When In(Ta) in cubic TaC (site fraction 1/27) is calculated with HSE06 hybrid DFT, the substitution energy is 5.15 eV.
We ran vdW-DF on Na(Lu) in zircon VLuO4 (site fraction 1/6) (remark: doubtful: it includes the strain energy of another functional's geometry) and found that its substitution energy is 8.97 eV.